Formula & Symmetry & Case & Functional & Result \\
\hline
Mg$_2$BrI$_3$ & Pm & +1.5% uniaxial deformation along [010] & rVV10 & lowest optical phonon at the zone centre (negative if imaginary) 59.62 cm⁻¹ \\
NaBaAgGeSe4 & I-4 & - & SevenNet-0 (machine-learned potential) & lowest optical phonon at the zone centre (negative if imaginary) 30.35 cm⁻¹ \\
PbMg$_2$O$_4$ & Fd$\bar{3}$m & - & DFT (r2SCAN) & lowest optical phonon at the zone centre (negative if imaginary) 107.9 cm⁻¹ \\
Nb2W3Cr4 & P-3m1 & - & DFT (r2SCAN) & lowest optical phonon at the zone centre (negative if imaginary) 120.6 cm⁻¹ \\
K2SnF6 & P-31m & - & r2SCAN+D3(BJ)-ATM & lowest optical phonon at the zone centre (negative if imaginary) -48.00 cm⁻¹; mean electronic relative permittivity 1.913; long-wavelength refractive index (mean over directions) 1.383; birefringence (extraordinary less ordinary index) -0.006 \\
RbAuICl & R3m & - & DFT-PBEsol & lowest optical phonon at the zone centre (negative if imaginary) 46.88 cm⁻¹; mean electronic relative permittivity 2.559; long-wavelength refractive index (mean over directions) 1.600; birefringence (extraordinary less ordinary index) 0.292 \\
Cd$_5$S$_3$Te$_2$ & I$\bar{4}$m2 & -2.25% uniaxial deformation along [001] & DFT-PBEsol & lowest optical phonon at the zone centre (negative if imaginary) 27.19 cm⁻¹ \\
RbCO3 & R-3c & - & SevenNet-l3i5 (machine-learned potential) & lowest optical phonon at the zone centre (negative if imaginary) 42.26 cm⁻¹ \\
CaS$_2$ & Cmcm & - & hybrid DFT (HSE06) & lowest optical phonon at the zone centre (negative if imaginary) -53.95 cm⁻¹ \\
Zr$_4$HfS$_{10}$ & C2/m & - & rVV10 & lowest optical phonon at the zone centre (negative if imaginary) 52.13 cm⁻¹ \\
Ga5AlP4Bi2 & Pmm2 & - & DFT-PBEsol & lowest optical phonon at the zone centre (negative if imaginary) 31.00 cm⁻¹; mean lattice thermal conductivity at 300 K 8.097 W/(m K); mean lattice thermal conductivity at 300 K with a single isotope of each element 8.165 W/(m K) \\
Cl$_3$F & Cmc2$_1$ & at a pressure of 8 GPa & r2SCAN+D3(BJ) & lowest optical phonon at the zone centre (negative if imaginary) -34.46 cm⁻¹ \\
Al$_2$Mo$_3$W$_3$ & R32 & - & PET-OMAD-S (machine-learned potential) & lowest optical phonon at the zone centre (negative if imaginary) 127.0 cm⁻¹ \\
Cd3Zn2Se2Te3 & R3m & +0.75% biaxial strain in the (0001) plane & hybrid DFT (HSE06) & lowest optical phonon at the zone centre (negative if imaginary) 25.24 cm⁻¹ \\
CdCN$_2$ & R$\bar{3}$m & +2.4% [11$\bar{2}$0]/[1$\bar{1}$00] shear strain & PET-OMAD-S (machine-learned potential) & lowest optical phonon at the zone centre (negative if imaginary) 185.3 cm⁻¹ \\
PtN2 & Pa-3 & +0.75% uniaxial strain along [001] & DFT (r2SCAN) & lowest optical phonon at the zone centre (negative if imaginary) 178.0 cm⁻¹; mean electronic relative permittivity 18.16; long-wavelength refractive index (mean over directions) 4.261 \\
AgKTe & P6$_3$/mmc & - & SevenNet-0 (machine-learned potential) & lowest optical phonon at the zone centre (negative if imaginary) 27.21 cm⁻¹ \\
MgRbK$_3$As$_2$ & R3m & - & DFT-PBEsol & lowest optical phonon at the zone centre (negative if imaginary) 36.47 cm⁻¹ \\
purple plague (Al$_2$Au) & - & -1% equibiaxial strain in (111) & EAM (force field) & lowest optical phonon at the zone centre (negative if imaginary) 156.0 cm⁻¹ \\
VS$_2$ & R$\bar{3}$m & +0.8% equibiaxial strain in (0001) & rVV10 & lowest optical phonon at the zone centre (negative if imaginary) 175.4 cm⁻¹ \\
Cd$_2$BaF$_6$ & Immm & - & PET-MAD-S 1.6 (machine-learned potential) & lowest optical phonon at the zone centre (negative if imaginary) 77.41 cm⁻¹ \\
ZnCd$_3$SeTe$_3$ & R3m & (10$\bar{1}$0) in-plane biaxial strain of -2.25%, no out-of-plane cell relaxation & Stillinger-Weber (force field) & lowest optical phonon at the zone centre (negative if imaginary) 39.83 cm⁻¹ \\
BaMgAuGa2 & Imm2 & - & DFT-PBEsol & lowest optical phonon at the zone centre (negative if imaginary) 65.33 cm⁻¹; electron-phonon coupling constant λ 0.437; electrons' mean free path at 300 K 6.447 nm \\
Au$_3$Cu$_2$Ca & P6/mmm & - & PET-OMAD-S (machine-learned potential) & lowest optical phonon at the zone centre (negative if imaginary) 39.32 cm⁻¹ \\
Ba2TlNbO6 & I4/m & - & DFT (LDA) & lowest optical phonon at the zone centre (negative if imaginary) 41.48 cm⁻¹ \\
In2Ga2BN5 & I-4m2 & - & MACE-MPA-0 (machine-learned potential) & lowest optical phonon at the zone centre (negative if imaginary) -367.3 cm⁻¹ \\
Ba2IrZnN & P4/mmm & -1% uniaxial strain along [110] & DFT (r2SCAN) & lowest optical phonon at the zone centre (negative if imaginary) 28.88 cm⁻¹ \\
L21 AlRu$_2$Nb & - & +1.5% axial strain along [111] at fixed cross-section & SevenNet-0 (machine-learned potential) & lowest optical phonon at the zone centre (negative if imaginary) 46.92 cm⁻¹ \\
Ta$_2$Hf$_2$CN$_3$ & P4mm & - & hybrid DFT (HSE06) & lowest optical phonon at the zone centre (negative if imaginary) 103.2 cm⁻¹ \\
HfSe$_2$ & P6$_3$mc & - & DFT (LDA) & lowest optical phonon at the zone centre (negative if imaginary) 16.35 cm⁻¹ \\
GaY$_2$Lu$_2$N$_5$ & R$\bar{3}$m & - & DFT-PBEsol & lowest optical phonon at the zone centre (negative if imaginary) 59.95 cm⁻¹ \\
Zn$_4$MgSe$_2$Te$_3$ & R3m & -1% uniaxial deformation along [1$\bar{1}$00] & hybrid DFT (HSE06) & lowest optical phonon at the zone centre (negative if imaginary) 28.53 cm⁻¹ \\